At the vdW-DF-C09 level, Bi4SeS3Cl4 (Pm, no. 6) shows a directional harmonic mean hole mass ⟨1/m_h*⟩⁻¹ of 0.646 m0.
At the optB86b-vdW level, ScHI2 (R3m, no. 160) shows a directional harmonic mean hole mass ⟨1/m_h*⟩⁻¹ of 1.206 m0.
According to r²SCAN, ZrSnS4 (Imma, no. 74) has a directional harmonic mean hole mass ⟨1/m_h*⟩⁻¹ of 0.727 m0.
At the r²SCAN level, Cu2In2SiGeSe8 (C2, no. 5) shows a directional harmonic mean hole mass ⟨1/m_h*⟩⁻¹ of 0.400 m0 and an E_mix (ref. CuInSiSe4 and CuInGeSe4, both I-4) of 0.578 meV/atom.